Compound & Space group & Theory & Δn (HSE06) & HSE06 refractive index & experiment \\
\hline
CaHg2F4 & I4/mmm & HSE06, on the structure from r2SCAN, of the electrons alone, at long wavelengths & 0.358 & 1.778 & - \\
cubic Li$_4$ICl$_3$ & Pm-3m, No. 221 & HSE06, on the structure from r2SCAN+rVV10, of the electrons alone, at long wavelengths & 0.000 & 1.755 & - \\
orthorhombic TlClO$_2$ & Cmcm, No. 63 & HSE06, on the structure from r2SCAN, of the electrons alone, at long wavelengths & 0.187 & 1.882 & - \\
triclinic GaHgF$_4$ & P-1, No. 2 & HSE06, on the structure from r2SCAN, of the electrons alone, at long wavelengths & 0.238 & 1.654 & - \\
trigonal Ta$_2$SrO$_6$ & P-31m, No. 162 & HSE06, on the structure from r2SCAN, of the electrons alone, at long wavelengths & 0.268 & 1.890 & - \\
tetragonal BeC$_4$O$_4$ & I-4, No. 82 & HSE06, on the structure from r2SCAN, of the electrons alone, at long wavelengths & 0.472 & 1.754 & - \\
tetragonal SrS$_2$C$_2$N$_2$ & P-4m2, No. 115 & HSE06, on the structure from r2SCAN, of the electrons alone, at long wavelengths & 0.400 & 1.735 & - \\
monoclinic SrClO$_5$I & Cm, No. 8 & HSE06, on the structure from r2SCAN, of the electrons alone, at long wavelengths & 0.123 & 1.668 & - \\
monoclinic CaS$_2$C$_2$N$_2$ & Pm, No. 6 & HSE06, on the structure from r2SCAN, of the electrons alone, at long wavelengths & 0.498 & 1.786 & - \\
NaB2AsO6 & Fdd2 & HSE06, on the structure from r2SCAN, of the electrons alone, at long wavelengths & 0.033 & 1.645 & - \\
rhombohedral NaBO$_2$ & R-3c, No. 167 & HSE06, on the structure from r2SCAN, of the electrons alone, at long wavelengths & 0.110 & 1.526 & refractive index 1.461 (at 589 nm, least principal value) \\
orthorhombic SrICl & Pnma, No. 62 & HSE06, on the structure from r2SCAN+rVV10, of the electrons alone, at long wavelengths & 0.009 & 1.925 & - \\
tetragonal MgCdS$_4$C$_4$N$_4$ & I-4, No. 82 & HSE06, on the structure from r2SCAN, of the electrons alone, at long wavelengths & 0.111 & 1.735 & - \\
orthorhombic RbClO$_2$ & Cmcm, No. 63 & HSE06, on the structure from r2SCAN, of the electrons alone, at long wavelengths & 0.200 & 1.544 & - \\
monoclinic TaBiOF$_6$ & P2$_1$, No. 4 & HSE06, on the structure from r2SCAN, of the electrons alone, at long wavelengths & 0.102 & 1.635 & - \\
trigonal Ta$_2$CaO$_6$ & P-31m, No. 162 & HSE06, on the structure from r2SCAN, of the electrons alone, at long wavelengths & 0.298 & 1.935 & - \\